baddeleyite-type HfO2, (H_i + O_i) complex, charge 0, spin 1/2, about C1 symmetry, nucleus: Hf with 8 O at 2.09 to 2.38 Å, 2.19 Å from the atom with the most spin by DFT-HSE06 (remark: this charge is never the stable one; the isotropic part lacks core polarization) → isotropic component of the ¹⁷⁷Hf hyperfine tensor -15.5 MHz, ¹⁷⁷Hf anisotropic hyperfine parameter b (A∥ = a + 2b) -0.62 MHz